{"formula": "silicon (100) surface in the 2×1 reconstruction with one fluorine atom bonded to each dimer atom", "case": "C atom (bonded to H, 2 C and Zr; one of 5 alike) of intact adsorbed ZrCp(NMe2)3, adsorbate coverage of 0.85 per nm²", "xc": "r2SCAN ΔSCF on r2SCAN+rVV10 geometries", "remark": "not checked against measurements; at best metastable, as a reacted form is lower", "core-level C 1s binding-energy shift relative to C bonded to H, 2 C and Zr in gaseous ZrCp(NMe2)3 [eV]": 0.87, "initial-state part of the C 1s shift (relative to C bonded to H, 2 C and Zr in gaseous ZrCp(NMe2)3) [eV]": 1.84, "final-state (screening) part of the C 1s shift (relative to C bonded to H, 2 C and Zr in gaseous ZrCp(NMe2)3) [eV]": -0.97}
{"formula": "Cl atom on Ni-terminated δ-Ni2Si(100) with axes b < a < c and a SiCl precoverage of 3.8 nm⁻²", "case": "supercell area of 1.05 nm²", "xc": "RPBE//rev-vdW-DF2", "remark": "the same calculation in rev-vdW-DF2 missed its lab check on clean surfaces", "adsorption energy, with more negative values meaning stronger binding [eV]": -2.84, "ΔE_ads relative to the clean surface (positive = weaker adsorption) [eV]": 0.24}
{"formula": "Si-site C complexed with H in the vicinity of the interface between SiO2 and basal-plane 4H-SiC", "case": "in the 4H-SiC, 1.4 Å away from interface 2 with SiO2, C face (000-1)", "xc": "HISS", "remark": "one site in one model; a metastable level in HSE06; includes a wider rearrangement of the stack; its depth differs with its charge; the same calculation in HSE06 missed its lab check", "+3/+2 trap level above the valence band edge of 4H-SiC [eV]": 1.38}
{"formula": "a-Ga2O3", "case": "O atom (bonded to 3 Ga; 2.78 Å from the defect) at an O vacancy (charge 0; the missing O was bonded to 3 Ga; nearest metals Ga at 1.4 Å, Ga at 1.8 Å, Ga at 2.2 Å, Ga at 2.8 Å and Ga at 3.0 Å)", "xc": "r2SCAN", "remark": "not checked against measurements; a learned potential made the glass; with the core hole its sign may differ", "initial-state chemical shift of the O 1s binding energy from its mean in the defect-free film [eV]": 0.46, "initial-state ΔBE(O 1s) vs. the same atom without the defect [eV]": -0.14}
{"formula": "hexafluorobutadiene adsorbed on fluorinated bixbyite In2O3(111), with 3.4 bridging F per nm²", "case": "adsorbed without dissociation, 0.56/nm²", "xc": "r2SCAN+rVV10", "remark": "electrons probably enter the slab's conduction band, so it's sensitive to the cell and method; a lower structure may have been missed; a bond of the surface opens", "adsorbate net charge from Bader analysis [e]": 1.03, "adsorbate-induced shift of the vacuum level [eV]": -0.47}
{"formula": "Al(dmap)(CH3)2 adsorbed on Al/Cu-terminated θ-CuAl2(101)", "case": "dmap: 1-dimethylamino-2-propoxide", "xc": "rev-vdW-DF2", "remark": "this method missed its lab check on binding energies", "G_ads (harmonic), 10 Pa, 200 °C [eV]": -0.05, "G_ads (harmonic), 10 Pa, 300 °C [eV]": 0.23, "G_ads (harmonic), 10 Pa, 400 °C [eV]": 0.50}
{"formula": "TiN(100) (bare)", "case": "band of the C-H stretch of CH3 bonded to Si (2 modes per cell) at the reacting site after the step SiMe3Cl → SiMe3* + Cl*, 1.2 nm² surface cell", "xc": "rev-vdW-DF2", "remark": "not checked against measurements; the product may have lower forms", "integrated IR absorption intensity per cell, polarised along the surface normal [km/mol]": 6.0}
{"formula": "amorphous In-Zn mixed oxide with a molar In-to-Zn ratio of 5:1", "case": "O atom (bonded to 3 In and 1 Zn; 2.91 Å from the defect) at interstitial H (charge +1; as a hydroxyl; nearest metals Zn at 2.4 Å, In at 2.6 Å, Zn at 2.7 Å, In at 2.7 Å and In at 2.8 Å)", "xc": "LAK on r2SCAN geometries", "remark": "such values missed their lab check; a learned potential made the glass", "C_Q (e²qQ/h) of ¹⁷O [MHz]": 1.56}
{"formula": "amorphous In-Ga-Zn-O (In:Ga:Zn = 1:4:1)", "case": "In atom (neighbours O at 2.06, 2.11, 2.15, 2.16 and 2.25 Å; nearest metal Zn at 3.07 Å; 4.35 Å from the defect) at an O vacancy with one H 3.7 Å away (charge 0; as H on metal; the missing O was bonded to 3 Ga; the metals nearest to the vacant site are Ga at 1.5 Å, Zn at 2.1 Å, Ga at 2.6 Å, Ga at 3.1 Å and In at 4.0 Å)", "xc": "r2SCAN", "remark": "a learned potential made the glass; this form is never the stable one in HSE06", "spin-up minus spin-down s-electron count in the atomic PAW sphere [electrons]": 0.002, "atomic p spin population (PAW sphere) [electrons]": 0.001, "on-site d spin population (PAW sphere) [electrons]": 0.001}
{"formula": "silicon dangling bond back-bonded to three silicon atoms near the interface of Al2O3 with Si(001)", "case": "0.5 Å into the Si from interface 2, the lower (001) face of Si against Al2O3, total charge 0, reaction: Si-H + H′2 → Si-H′ + HH′", "xc": "HISS", "remark": "one path at one site in one model; the same calculation in HSE06 missed its lab check", "initial-state energy relative to the isolated neutral passivated site and gas-phase H2 [eV]": 0.12, "saddle-point energy measured from the neutral passivated site and a gas-phase H2 molecule at infinite separation [eV]": 2.91, "EFS relative to isolated neutral passivated site + H2(g) [eV]": 0.21}
{"formula": "clean W(110) surface", "case": "band of the C-C stretch of CH bonded to two C and W (mixed with the bend of CH bonded to two C and three W; the lower in wavenumber of 2 such; 2 modes per cell) at the reacting site after the step RuCp2 → Ru(C5H5)* + C5H5*, 1.1 nm² surface cell", "xc": "rev-vdW-DF2", "remark": "the product may have lower forms", "average length of the bonds undergoing the stretching vibration [Å]": 1.479}
{"formula": "elementary step CHOH* → HCO* + H* at the Al/Ru-terminated (110) surface of RuAl", "xc": "r2SCAN+rVV10//rev-vdW-DF2", "remark": "not checked against measurements; the slab's lower magnetic state isn't used", "ΔE_rxn (species adsorbed separately) [eV]": -1.01}
{"formula": "amorphous SiO2 with 4.1 OH/nm²", "case": "reaction O-H* + O-SnCl3* → (O)2SnCl2* + HCl (later ligand exchange; following O-H* + SnCl4 → O-SnCl3* + HCl; the grafted Sn is bonded to one O and one OH of the surface), 1.45 nm² supercell", "xc": "ωB97M-V//r2SCAN+rVV10", "remark": "not checked against measurements; one patch of a glass that a learned potential made", "reaction energy including product desorption [eV]": 0.93, "E_rxn, adsorbed final state, no desorption [eV]": 0.59, "desorption energy of the gas-phase product [eV]": 0.34}
{"formula": "monoclinic zirconium(IV) oxide", "case": "germanium substituting for zirconium next to silicon substituting for zirconium (GeZr–SiZr), charge 0, C1 symmetry, atom: the defect's Si, with 4 O as neighbours", "xc": "r2SCAN", "maximum eigenvalue of the atom's 3×3 on-site Hessian block (all other atoms frozen) [eV/Å²]": 42.2, "on-site force constant along the intermediate principal axis (all other atoms fixed) [eV/Å²]": 39.9, "minimum principal value of the onsite force-constant tensor Φii (all other atoms clamped) [eV/Å²]": 26.9}
{"formula": "zircon (ZrSiO4)", "case": "fluorine substituting for oxygen next to lanthanum substituting for zirconium (FO–LaZr), charge -1, spin 1/2, about Cs symmetry, nucleus: O with 1 Si at 1.62 Å and 2 Zr at 2.06 to 2.35 Å, 2.35 Å from the atom with the most spin", "xc": "r2SCAN on HSE06 geometries", "remark": "this charge is never the stable one; in a test radical the isotropic part was over 25% off the all-electron value", "¹⁷O isotropic hyperfine coupling constant [MHz]": 0.25, "¹⁷O dipolar hyperfine coupling T (A∥ = a_iso + 2T) [MHz]": -0.70}
{"formula": "gallium monophosphide (GaP)", "case": "nitrogen substituting for phosphorus next to hydrogen at an interstitial site (N(P)–H(i)), charge +1, atom: P with 4 Ga at 2.29 to 2.40 Å, 3.4 Å from the defect", "xc": "HSE06 ΔSCF on r2SCAN geometries", "remark": "such values missed their lab check, which had only other elements; one k-point can split like atoms by about 0.3 eV", "P 2p BE shift vs. pristine crystal [eV]": 0.51}
{"formula": "amorphous In-Ga mixed oxide with a molar In-to-Ga ratio of 1:2", "case": "Ga atom (bonded to 4 O; 3.16 Å from the defect) at interstitial H (charge -1; as H on metal; nearest metals In at 1.9 Å, In at 2.0 Å, Ga at 3.2 Å, Ga at 3.2 Å and In at 3.5 Å)", "xc": "r2SCAN", "remark": "not checked against measurements; a learned potential made the glass; usually not the lowest form at this charge; includes a lasting rearrangement of the glass; without the cell's charged background, about 0.2 eV higher per unit of positive charge; with the core hole its sign may differ", "initial-state chemical shift of the Ga 1s binding energy from its mean in the defect-free film [eV]": 0.01, "initial-state ΔBE(Ga 1s) vs. the same atom without the defect [eV]": 0.17}
{"formula": "hexagonal titanium (Ti)", "sg": "P63/mmc, hexagonal", "case": "freestanding 2.9-nm-thick (10-11)-oriented thin film, 26 atomic layers, both surfaces Ti-terminated and cleaved 0.37 Å above the next layer, T = 300 K, transport along [11-2-3]", "xc": "PBEsol on rescaled r2SCAN geometries", "remark": "not checked against measurements; functionals differ widely on its moments", "conductance per unit width in the ballistic limit [G₀/nm]": 16.6, "G_ballistic/A [×10¹⁵ S/m²]": 0.449, "specific ballistic conductance (G/A) divided by its bulk value": 0.629, "ratio of electrical conductivity to that of the bulk for a common constant relaxation time": 0.363, "relative contribution of the majority spin channel to the total ballistic conductance [%]": 47}
{"formula": "Ge(111) surface with each topmost Ge atom bonded to one H atom", "case": "etch step (*Ge)SiI3 + H2O(g) → *GeH + SiI3(OH)(g) (H2O breaking the last Si-Ge back bond), cell area 1.25 nm²", "xc": "HSE06-D3(BJ)//r2SCAN+rVV10", "remark": "its k-points omit Γ, so the gap may be too wide", "calculated thin-slab energy gap before the reaction step, taking surface states into account [eV]": 1.82, "energy of the highest occupied state of the initial slab, referenced to vacuum [eV]": -5.10, "slab LUMO energy vs. vacuum before the reaction step [eV]": -3.28, "calculated electronic band gap of the thin slab in the transition structure, with surface states included [eV]": 1.29, "calculated E_LUMO − E_HOMO of the reacted thin slab (surface states counted, any gas product removed) [eV]": 1.82, "vacuum-referenced energy of the slab's highest occupied state after reaction and desorption of any volatile product [eV]": -4.87}
{"formula": "surface reaction ZrF4* + AlH2* → AlH2F* + ZrF3* on an Al-terminated (110) slab of D0_23 ZrAl3", "xc": "rev-vdW-DF2", "remark": "this method missed its lab check", "activation energy Ea (reference: reactants adsorbed separately) [eV]": 0.76}
{"formula": "the reaction 21/2 [AlH(CH3)2]2(g) + 3 [CuI]3(g) → Cu9Al4(s) + 8 Al(CH3)3(g) + 9 Al(CH3)2I(g) + 21/2 H2(g)", "xc": "ωB97M(2) with measured sublimation enthalpies and rev-vdW-DF2's formation energy of the solid", "remark": "the same calculation in ωB97M-V missed its lab check", "enthalpy of reaction at 298 K [eV]": -1.26}
{"formula": "Mo(110), with half a layer of O in threefold hollows (2×1), then modified (added Cl: 7.2 per nm²)", "case": "recoil ejection of Cl from the surface, T = 0 K, cell area A = 1.12 nm², outward recoil ⊥ surface, outermost Cl bound to 3 substrate Mo atoms", "xc": "r2SCAN", "mean length of its Cl-Mo bonds to the surface before the kick [Å]": 2.62, "atoms-in-molecules (AIM) charge on the kicked Cl before the impulse [e]": -0.47, "average QTAIM charge of the Mo atoms directly bonded to it before the impulse [e]": 0.70}
{"formula": "yttrium and vanadium co-doped tetragonal-phase ZrO2 (P42/nmc), at 6.25% and 6.25% of cation sites, respectively", "case": "0 GPa, Zr28Y2V2O64 quasirandom supercell, single configuration", "xc": "LDA", "remark": "not checked against measurements", "⟨ε∞⟩": 5.64}
{"formula": "hydroxylated monoclinic HfO2(-111) slab carrying 2.3 bridging and 2.3 terminal OH groups per square nanometer", "case": "band of the bend of OH bonded to two Hf (the highest in wavenumber of 3 such; one mode per cell) at the reacting site after the step O-H* + Si2Cl6 → O-Si(SiCl3)Cl2* + HCl (SiCl3 = trichlorosilyl), 1.3 nm² surface cell", "xc": "r2SCAN+rVV10", "remark": "such values missed their lab check in r2SCAN+rVV10; the product may have lower forms", "harmonic wavenumber [cm⁻¹]": 1039, "harmonic freq. (deuterated, H → D) [cm⁻¹]": 758}
{"formula": "4H-SiC", "sg": "P63mc", "case": "interstitial Ru, 4H polytype, charge -1, spin 1/2, about C1 symmetry", "xc": "DD-PBE0 on HSE06 geometries", "sum of C atomic spin populations [electrons]": 0.48, "sum of Ru atomic spin populations [electrons]": 0.33, "sum of Si atomic spin populations [electrons]": 0.19}
{"formula": "the reaction CH3CH2CH2C* → CH3CH2CHC* + H* on Si-terminated HfSi(210) (axes b < c < a)", "xc": "optB88-vdW//rev-vdW-DF2", "remark": "the same calculation in rev-vdW-DF2 missed its lab check", "forward activation barrier from the adsorbed reactant [eV]": 0.59}
{"formula": "zb-Zn0.67Mg0.33O:La with La on 8.33% of cation sites and compensating cation vacancies on 4.17%", "case": "0 GPa, Zn26Mg16La4O48 quasirandom supercell, single configuration", "xc": "PBEsol", "remark": "the same calculation in HSE06 missed its lab check", "calculated Eg (counting any defect levels) [eV]": 1.65}
{"formula": "orthorhombic (Pca2_1) ZrO2(001) ferroelectric capacitor with Mo(110) electrodes at zero bias", "case": "8 cation planes thick, bcc Mo strained to fit the film, abrupt single-domain model, polarization counted from cubic fluorite, with 1/2 O added and 1/2 H added for each outermost cation at its top interface, polarized toward the top interface, at the interface that the polarization points toward", "xc": "r2SCAN+rVV10", "remark": "not checked against measurements", "Zr(film)–Mo(electrode) contacts per unit interface area [per nm²]": 25.0, "minimum d(Zr–Mo) across the interface (film Zr, electrode Mo) [Å]": 2.94, "average Zr(film)–Mo(electrode) contact distance [Å]": 3.33}
{"formula": "aqueous reaction with reactants HBr and AlCl2(PH2)(H2O) and products PH3 and AlBrCl2(H2O)", "case": "1 mol dm⁻³ in pure water, undissociated forms, no explicit solvent", "xc": "r2SCAN-D4/SMD//B3LYP-D4", "remark": "checked against only a few measurements", "Gibbs free energy of reaction at 25 °C [kJ mol⁻¹]": -112.8}
{"formula": "amorphous In-Zn mixed oxide with a molar In-to-Zn ratio of 1:1", "case": "In atom (bonded to 5 O; 3.85 Å from the defect) at an O vacancy holding one H (charge -1; as H on metal; the missing O was bonded to 1 In and 2 Zn; nearest metals Zn at 1.8 Å, In at 2.4 Å, Zn at 2.4 Å, In at 3.4 Å and Zn at 3.7 Å)", "xc": "LAK on r2SCAN geometries", "remark": "such values missed their lab check, which had only other elements; a learned potential made the glass; it may ionize in a larger cell; metals trap two of the electrons, and in HSE06 such forms are almost never as stable as charge +1", "¹¹⁵In quadrupole coupling C_Q (eQV_zz/h) [MHz]": 196}
{"formula": "bare Ta(110) surface", "case": "ordered monolayer of the carboxylic acid C13H26O2 (R-COOH → RCOO* + ½ H2, R = dodecyl), 2-molecule cell, 5.21 molecules/nm²", "xc": "rev-vdW-DF2", "remark": "this kind of calculation missed its lab check; such tilts were far too large; a carboxylate has bent over, and binds through its carbon too", "mean tilt angle θ of the tails relative to the surface normal [°]": 4}
{"formula": "clean Ge(001)-2×1, strained by −3.0% in its plane", "case": "neutral Sb atom on Ge's site, 1.20 nm² cell", "xc": "RPBE//r2SCAN+rVV10", "remark": "r2SCAN+rVV10 missed its lab check; includes a rearrangement of the surface; the reference has a trapped carrier, so it depends on that one's depth", "segregation energy to the first (top) atomic layer from the 9th (negative = energetically favored) [eV]": -1.87}